Calculated properties

HSE12s run on VCr8(100) [I4/mmm], d_slab = 8.5 Å finished: N(E) within ~0.2 eV of E_F = 0.588 states/eV per atom
MS1 run on Be12W [I4/mmm], neutral H interstitial, 52-atom cell, W-rich (remark: doubtful: it includes the strain energy of another functional's geometry) finished: defect formation energy = 1.00 eV
HSE06 run on Cu2NiGeO5 [C2/m] finished: calculated electronic band gap = 2.83 eV
PBEsol+D3(BJ) run on GeSeTe [C2/m] finished: N(E) within ~0.2 eV of E_F = 0.418 states/eV per atom